HSE06 hybrid DFT predicts that a tetragonal Mg2Sc2Co(1 0 1) slab (I4/mmm) (12.3 Å film) has a density of states within about 0.2 eV of the Fermi level of 0.434 states/eV per atom, a spin polarisation near the Fermi level of 22.22 % and a largest spin moment on one atom of 1.693 μB.
HSE12s predicts that a rhombohedral LaFe2Si(11-20) slab (R3m) (3.9 Å film) has a density of states within about 0.2 eV of the Fermi level of 0.347 states/eV per atom, a spin polarisation near the Fermi level of -57.21 % and a largest spin moment on one atom of 3.115 μB.
HSE06 hybrid DFT gives a tetragonal Sc5Bi4Se(0 0 1) slab (I4/mmm) (14.6 Å film) a density of states within about 0.2 eV of the Fermi level of 0.203 states/eV per atom.
DFT-LDA gives a (101) film of BaRu2As2 (about 8 Å thick (on the ordered crystal's own axes), with Bi for the outermost As) a density of states within about 0.2 eV of the Fermi level of 0.971 states/eV per atom.
DFT (PBEsol) gives a hexagonal Mg6ZnIn2(10-10) slab (P-62m) (7.0 Å film) a density of states within about 0.2 eV of the Fermi level of 0.453 states/eV per atom.
HSE06+D3(BJ) predicts that a two-dimensional (2D) nanosheet of monoclinic PdNb2Te6 (C2/m) (2 layers) has a density of states within about 0.2 eV of the Fermi level of 0.211 states/eV per atom.
DFT (PBEsol) predicts that Ti2PBi (P63/mmc) has a density of states within about 0.2 eV of the Fermi level of 0.437 states/eV per atom, a shear modulus (Hill average) of 64.95 GPa, a Young's modulus (Hill average) of 163.8 GPa, an elastic constant C11 of 175.3 GPa, an elastic constant C12 of 79.39 GPa and an elastic constant C13 of 85.57 GPa.
r2SCAN meta-GGA predicts that the (10-10) surface of Hf3IrAl3Si2 (P-62m) (17.0 Å film) has a density of states within about 0.2 eV of the Fermi level of 0.528 states/eV per atom.
N12 gives the (010) surface of CoPt5 (Cmmm) (5.8 Å film) a density of states within about 0.2 eV of the Fermi level of 1.466 states/eV per atom and a largest spin moment on one atom of 1.976 μB.
DFT (PBEsol) gives the (010) surface of WRh5 (Amm2) (5.4 Å film) a density of states within about 0.2 eV of the Fermi level of 1.570 states/eV per atom.
mTASK gives the (010) surface of ZrTa5C6 (Cmmm) (20.1 Å film) a density of states within about 0.2 eV of the Fermi level of 0.272 states/eV per atom.
DFT (PBEsol) gives a rhombohedral ZrV3C4(11-20) slab (R-3m) (7.5 Å film) a density of states within about 0.2 eV of the Fermi level of 0.498 states/eV per atom.